| compound | case | method | remark | result |
|---|---|---|---|---|
| α-cristobalite SiO2(101) with 4.9 single silanols per nm² | N atom (in Cl2H3HfN2; bonded to H, N and Hf; accepting an H bond from O) of the adsorbed product of the step O-HfCl3* + N2H4 → O-HfCl2(NHNH2)* + HCl (earlier: HfCl4 binds at O-H and loses Cl as HCl), coverage 0.61 per nm² | r2SCAN on r2SCAN+rVV10 geometries | the product may have lower forms | Bader charge of N (ground state) -0.92 e; Bader charge of N (with the core hole, counting its charge) -0.89 e; adsorbate's gain of Bader electrons with the core hole (which overstates the charge transfer) 0.16 |
| monoclinic ZrO2(-111), hydroxylated (4.5 bridging OH per nm²) | MoOF4 adsorbed, supercell area of 1.33 nm² | ωB97M-V//r2SCAN+rVV10 | not checked against measurements; includes a rearrangement of the surface | molecular adsorption energy (negative if bound) -3.14 eV |